Calculated properties

According to DFT (r2SCAN), a Ga atom (bonded to 5 O; 2.93 Å from the defect) at interstitial H (charge +1; as a hydroxyl; nearest metals Zn at 2.4 Å, Zn at 2.4 Å, In at 2.5 Å, Ga at 2.6 Å and Ga at 2.9 Å) in InGaZnO₄ quenched into the amorphous state at 3 K ps⁻¹ (remark: such values missed their lab check; a learned potential made the glass; includes a lasting rearrangement of the glass) has a gallium-71 quadrupolar coupling C_Q of 18.5 MHz and an electric-field-gradient (EFG) asymmetry η of 0.24.